Calculated properties

We ran LDA on RbBrCl$_2$ (R$\bar{3}$m, No. 166) and found that its bulk modulus is 22 GPa.